Calculated properties

formula; system; method; remark; segregation energy E_seg, referenced to the lowest-energy site in bulk W (negative means segregation is favorable) [eV]
interstitial O impurity at the asymmetric Σ75 grain boundary (3 4̄ 0)/(2 1̄1 10) of bcc W, misorientation angle 52.2°; ML-potential energy ranking 61 of 117 (1 = lowest energy), solute loading 0.66 atoms per nm²; DFT (r2SCAN); not checked against measurements; -1.42